hcp Ar [P63/mmc] / rVV10 (remark: doubtful: two programs disagree under rVV10) / volume: 35 Å³ per atom
VSn₃S₇Se [P3m1] / LDA / electronic density of states near the Fermi level (within about 0.4 eV): 0.315 states/eV per atom / spin polarization near E_F: 69.53 % / largest local magnetic moment (spin contribution): 1.594 μ_B